DFT results

| Formula | Case | Method | Remark | Bond length O-O [Å] | Bond length O-C (to the surface) [Å] | Height above the adsorbate-free surface's top heavy atom [Å] |
|---|---|---|---|---|---|---|
| amorphous SiO2 with a surface Si-CH3 density of 4.1 nm⁻² | O atom (in O2; bonded to O, and to C of the surface) of reacted O3 (split into CH3O (with CH3 from the slab, with no bond to the surface) and O2 (on C and Si)), surface coverage 0.69 nm⁻² | r2SCAN+rVV10 | one small patch, and a learned potential made the glass; other products may be lower | 1.48 | 1.44 | -0.6 |